{"compound": "gas-phase dissociative electron attachment e⁻ + HfEtCl2 → HfCl2⁻ + C2H5", "method": "PBE0-D3(BJ)//ωB97X-D3(BJ)", "remark": "not checked against measurements", "0 K thermochemical threshold energy [eV]": 1.66}
{"compound": "gas-phase reaction e + PdOCl → PdO + Cl⁺ + 2e", "method": "PBE0-D3(BJ)//ωB97X-D3(BJ)", "remark": "not checked against measurements", "0 K thermochemical threshold energy [eV]": 16.09}
{"compound": "gas-phase ion-pair formation e⁻ + MoOCl(NEt2) → MoO(NEt2)⁺ (rearranged) + Cl⁻ + e⁻", "method": "r2SCAN-D4//ωB97X-D3(BJ)", "remark": "not checked against measurements; a ground state's spin is unsure", "0 K thermochemical threshold energy [eV]": 7.66}
{"compound": "gas-phase dissociative electron attachment e⁻ + AlHEt2 → AlEt2 + H⁻", "method": "PBE0-D3(BJ)//ωB97X-D3(BJ)", "remark": "not checked against measurements", "0 K thermochemical threshold energy [eV]": 2.80}
{"compound": "gas-phase dissociative ionization e⁻ + B(NMe2) → B + NMe2⁺ + 2 e⁻", "method": "PBE0-D3(BJ)//ωB97X-D3(BJ)", "remark": "not checked against measurements; a ground state's spin is unsure; the ion is taken intact, though it has a lower isomer", "0 K thermochemical threshold energy [eV]": 13.79}
{"compound": "PH₃⁺ + Mo(CO) + 2e⁻ fragmentation channel of gas-phase Mo(CO)(PH₃) under electron impact", "method": "ωB97M-V//ωB97X-D3(BJ)", "remark": "not checked against measurements; a ground state's spin is unsure; the neutral has a lower form", "0 K thermochemical threshold energy [eV]": 10.87}
{"compound": "gas-phase dissociative ionization e⁻ + MeNH2 → CH2NH2⁺ + H + 2 e⁻", "system": "parent molecule: methylamine", "method": "B2GP-PLYP-D3(BJ)//ωB97X-D3(BJ)", "remark": "this method's mean absolute error is over its lab check's limit", "0 K thermochemical threshold energy [eV]": 10.08}
{"compound": "gas-phase dissociative electron attachment e⁻ + GeHMeCl2 → GeHCl2⁻ + CH3", "method": "ωB97M-V//ωB97X-D3(BJ)", "remark": "not checked against measurements", "0 K thermochemical threshold energy [eV]": 0.32}
{"compound": "the gas-phase dissociative electron attachment e⁻ + MgH(NH2) → Mg(NH2) + H⁻", "method": "ωB97M-V//ωB97X-D3(BJ)", "remark": "not checked against measurements", "0 K thermochemical threshold energy [eV]": 2.34}
{"compound": "the gas-phase ion-pair formation e⁻ + Mn(iPr-amd) → Mn⁺ + iPr-amd⁻ + e⁻", "system": "iPr-amd: N,N'-diisopropylacetamidinato", "method": "r2SCAN-D4//ωB97X-D3(BJ)", "remark": "not checked against measurements", "0 K thermochemical threshold energy [eV]": 8.32}
{"compound": "gas-phase ion-pair formation e⁻ + Ir(hfac)(CO) → Ir(hfac)⁻ + CO⁺ + e⁻", "system": "hfac: hexafluoroacetylacetonato", "method": "PBE0-D3(BJ)//ωB97X-D3(BJ)", "remark": "not checked against measurements", "0 K thermochemical threshold energy [eV]": 15.32}
{"compound": "gas-phase ion-pair process e⁻ + Y(NH₂)₂ → Y(NH₂)⁺ + NH₂⁻ + e⁻", "method": "PBE0-D3(BJ)//ωB97X-D3(BJ)", "remark": "not checked against measurements", "0 K thermochemical threshold energy [eV]": 9.10}
{"compound": "gas-phase ion-pair dissociation e⁻ + AsF₂Br → AsF₂⁺ + Br⁻ + e⁻", "method": "r2SCAN-D4//ωB97X-D3(BJ)", "remark": "not checked against measurements", "0 K thermochemical threshold energy [eV]": 8.78}
{"compound": "the gas-phase ion-pair formation e⁻ + InCl2(NC4H8) → InCl2⁻ + NC4H8⁺ (rearranged) + e⁻", "system": "ligand: pyrrolidino", "method": "ωB97M-V//ωB97X-D3(BJ)", "remark": "not checked against measurements", "0 K thermochemical threshold energy [eV]": 4.20}
{"compound": "gas-phase ion-pair formation e⁻ + TeMe2 → TeMe⁻ + CH3⁺ + e⁻", "method": "B2GP-PLYP-D3(BJ)//ωB97X-D3(BJ)", "remark": "not checked against measurements", "0 K thermochemical threshold energy [eV]": 10.32}
{"compound": "the gas-phase dissociative electron attachment e⁻ + GeCl3(NC4H8) → GeCl2(NC4H8) + Cl⁻", "system": "ligand: pyrrolidino", "method": "PBE0-D3(BJ)//ωB97X-D3(BJ)", "remark": "not checked against measurements", "0 K thermochemical threshold energy [eV]": 0.20}